Simulation summary

* tetragonal HfCo₂B₂(100) surface (I4/mmm, #139), film thickness 5.1 Å: mBEEF density of states within about 0.2 eV of the Fermi level 0.593 states/eV per atom
* BaAg, (010) surface slab, approximately 10 Å thick, with Au on the outermost Ag sites: BEEF-vdW density of states within about 0.2 eV of the Fermi level 0.694 states/eV per atom
* orthorhombic Mg₂Sc₃Ni₂(110) surface (Cmmm, #65), film thickness 10.8 Å: vdW-DF-cx density of states within about 0.2 eV of the Fermi level 1.113 states/eV per atom, largest spin moment on one atom 0.017 μB
* MnCu3Al4 (P4/mmm), (110) surface, 10.3 Å film: HSE06 hybrid DFT (remark: doubtful) density of states within about 0.2 eV of the Fermi level 0.198 states/eV per atom
* YRuSn2 (Cmcm), (001) surface, 7.4 Å film: DFT (PBEsol) density of states within about 0.2 eV of the Fermi level 0.625 states/eV per atom
* monoclinic ordered MoP₁.₅As₀.₅ (Cm, #8): r2SCAN+SOC density of states within about 0.2 eV of the Fermi level 0.159 states/eV per atom
* trigonal Ru₂RhAl₃(101̄0) surface (P3̄m1, #164), film thickness 18.2 Å: DFT (PBEsol) density of states within about 0.2 eV of the Fermi level 0.633 states/eV per atom
* L1₂-ordered Pd₃Ag(111) surface, film thickness 4.5 Å: r2SCAN+SOC (remark: doubtful) density of states within about 0.2 eV of the Fermi level 1.377 states/eV per atom
* tetragonal Hf₅TaFe₄(110) surface (P4/mmm, #123), film thickness 8.8 Å: SOGGA density of states within about 0.2 eV of the Fermi level 0.986 states/eV per atom
* tetragonal SrNi₂Si₂ (I4/mmm, #139): HSE06 hybrid DFT density of states within about 0.2 eV of the Fermi level 0.450 states/eV per atom
* monoclinic Zr₂VN₂(110) surface (C2/m, #12), film thickness 8.2 Å: r2SCAN meta-GGA density of states within about 0.2 eV of the Fermi level 0.595 states/eV per atom
* monoclinic NbWMo₂C₂(001) surface (P2₁, #4), film thickness 6.1 Å: DFT (PBEsol) density of states within about 0.2 eV of the Fermi level 0.811 states/eV per atom
* Hf₂Ta₃, (001) surface slab, approximately 9 Å thick, {433} in cubic notation, with zirconium replacing the outermost hafnium: r2SCAN meta-GGA density of states within about 0.2 eV of the Fermi level 1.070 states/eV per atom
* tetragonal Rh₃In(100) surface (I4/mmm, #139), film thickness 7.9 Å: DFT-LDA density of states within about 0.2 eV of the Fermi level 1.262 states/eV per atom
* rhombohedral LaRh₂CoGa₄(112̄0) surface (R3̄m, #166), film thickness 10.4 Å: HISS density of states within about 0.2 eV of the Fermi level 0.412 states/eV per atom
* NbIr₂Cu, (100) surface slab, thickness ≈ 8 Å, indexed as {110} in the underlying tetragonal cell: rev-vdW-DF2 density of states within about 0.2 eV of the Fermi level 0.877 states/eV per atom
* Hf2NbCN2 (I4mm), (100) surface, 9.5 Å film: DFT (PBEsol) density of states within about 0.2 eV of the Fermi level 0.401 states/eV per atom
* trigonal Ru₃CuAl₂(101̄0) surface (P3̄m1, #164), film thickness 10.9 Å: r2SCAN+D3(BJ)-ATM density of states within about 0.2 eV of the Fermi level 0.793 states/eV per atom
* tetragonal YScRhPt(110) surface (P4mm, #99), film thickness 4.7 Å: r2SCAN meta-GGA (remark: doubtful) density of states within about 0.2 eV of the Fermi level 0.681 states/eV per atom
* tetragonal BaMg₂AgGa(100) surface (I4mm, #107), film thickness 9.3 Å: vdW-DF2 density of states within about 0.2 eV of the Fermi level 0.814 states/eV per atom
* L21 TiMn₂Ge: vdW-DF-cx density of states within about 0.2 eV of the Fermi level 0.788 states/eV per atom, mean Fermi velocity 2.180 10⁵ m/s, spin polarisation near the Fermi level -87.49 %, largest spin moment on one atom 1.163 μB
* tetragonal VWRu (P4/nmm, #129): rev-vdW-DF2 density of states within about 0.2 eV of the Fermi level 0.731 states/eV per atom
* trigonal PdAuIn₂(101̄0) surface (P3̄m1, #164), film thickness 14.5 Å: r2SCAN meta-GGA density of states within about 0.2 eV of the Fermi level 0.375 states/eV per atom
* SrAg₂GaS₄, (100) surface slab, ~10 Å thick, indexed on the ordered crystal's axes: HSE06 hybrid DFT density of states within about 0.2 eV of the Fermi level 0.315 states/eV per atom